Computed values

DFT-r2SCAN run on FeB-type YPt (space group Pnma), -1.2% uniaxial strain along [001] finished: maximum first-shell Pt–neighbour separation r_max = 3.021 Å, ⟨ε_⊥⟩ = 0.459 %
PBE+D3(BJ) run on ZrPt3Se8 (space group C2/m), +1.5% uniaxial strain along [001] finished: maximum first-shell Pt–neighbour separation r_max = 2.602 Å, ⟨ε_⊥⟩ = -0.632 %
DFT (LDA) run on IrPtCu9Al (space group Imm2), -3% biaxial strain in the (001) plane finished: maximum first-shell Pt–neighbour separation r_max = 2.610 Å, perpendicular strain ε_⊥ along the (001) normal = 4.561 %
DFT-PBE run on orthorhombic Ge2NiPt (space group Pmc21), uniaxial strain ε = +2% along [001] finished: maximum first-shell Pt–neighbour separation r_max = 2.964 Å, ⟨ε_⊥⟩ = -0.788 %
DFT-PBEsol run on orthorhombic CoIrPtRuSi8 (space group Pmm2) finished: maximum first-shell Pt–neighbour separation r_max = 2.546 Å
DFT-PBEsol run on monoclinic Al2NiPt (space group P21), biaxially strained by -0.8% in the (010) plane finished: maximum first-shell Pt–neighbour separation r_max = 2.971 Å, perpendicular strain ε_⊥ along the (010) normal = 0.664 %
DFT-PBE run on monoclinic IrPt3Si4 (space group Pm), biaxially strained by +3% in the (001) plane finished: maximum first-shell Pt–neighbour separation r_max = 2.953 Å, perpendicular strain ε_⊥ along the (001) normal = -2.549 %
DFT-r2SCAN run on W3Ta3PtAg (space group Pmmm) finished: maximum first-shell Pt–neighbour separation r_max = 3.433 Å
DFT (LDA) run on orthorhombic Mn2NiPt (space group Pmmm) (remark: doubtful) finished: maximum first-shell Pt–neighbour separation r_max = 2.636 Å
DFT-PBE run on orthorhombic Co5FeMnPt (space group Pmmm), uniaxial strain ε = +1% along [010] finished: maximum first-shell Pt–neighbour separation r_max = 2.616 Å, ⟨ε_⊥⟩ = -0.324 %
DFT-PBE run on orthorhombic Ge2Pt (space group Pnnm), biaxially strained by -1% in the (100) plane finished: maximum first-shell Pt–neighbour separation r_max = 2.570 Å, perpendicular strain ε_⊥ along the (100) normal = 0.936 %
DFT-PBEsol run on monoclinic Al6Cu3Pt (space group Pm), uniaxial strain ε = -2% along [001] finished: maximum first-shell Pt–neighbour separation r_max = 2.898 Å, ⟨ε_⊥⟩ = 0.582 %
PBE+D3(BJ) run on monoclinic HfPtSe4 (space group P2/m), uniaxial strain ε = +1.5% along [001] finished: maximum first-shell Pt–neighbour separation r_max = 2.584 Å, ⟨ε_⊥⟩ = -0.380 %
DFT-PBEsol run on monoclinic Ge3Pt7Si5Ti (space group Pm), uniaxial strain ε = +1.5% along [100] finished: maximum first-shell Pt–neighbour separation r_max = 3.075 Å, ⟨ε_⊥⟩ = -0.540 %
DFT-PBE run on monoclinic NiPt3Si4 (space group Pm), biaxially strained by +1% in the (010) plane finished: maximum first-shell Pt–neighbour separation r_max = 2.946 Å, perpendicular strain ε_⊥ along the (010) normal = -1.147 %
DFT-PBEsol run on Ir2PtNiSi4 (space group Pm), +2.4% biaxial strain in the (100) plane finished: maximum first-shell Pt–neighbour separation r_max = 3.076 Å, perpendicular strain ε_⊥ along the (100) normal = -1.381 %
DFT-PBEsol run on orthorhombic IrPtSi2 (space group Pmn21), biaxially strained by +1% in the (001) plane finished: maximum first-shell Pt–neighbour separation r_max = 2.973 Å, perpendicular strain ε_⊥ along the (001) normal = -0.880 %
DFT-PBEsol run on orthorhombic Fe2NiPt (space group Pmmm) finished: maximum first-shell Pt–neighbour separation r_max = 2.618 Å
DFT-PBEsol run on PtCuAl2 (space group P2/m), -3% biaxial strain in the (001) plane finished: maximum first-shell Pt–neighbour separation r_max = 2.811 Å, perpendicular strain ε_⊥ along the (001) normal = 3.068 %
DFT-PBEsol run on orthorhombic Ni2Pd3PtSi3 (space group Amm2), uniaxial strain ε = -2% along [001] finished: maximum first-shell Pt–neighbour separation r_max = 2.418 Å, ⟨ε_⊥⟩ = 0.828 %
DFT-PBEsol run on orthorhombic PtSi (space group Pnma), uniaxial strain ε = +3% along [001] finished: maximum first-shell Pt–neighbour separation r_max = 2.949 Å, ⟨ε_⊥⟩ = -1.019 %
DFT-PBEsol run on Re3Fe3Pt2 (space group Amm2) finished: maximum first-shell Pt–neighbour separation r_max = 2.758 Å
DFT-PBE run on monoclinic IrPt (space group C2/m), at p = 6 GPa finished: maximum first-shell Pt–neighbour separation r_max = 2.790 Å, volume change = -1.923 %
DFT-PBE run on monoclinic Pt2Si4TiZr (space group Pm), biaxially strained by +0.75% in the (010) plane finished: maximum first-shell Pt–neighbour separation r_max = 2.788 Å, perpendicular strain ε_⊥ along the (010) normal = -0.813 %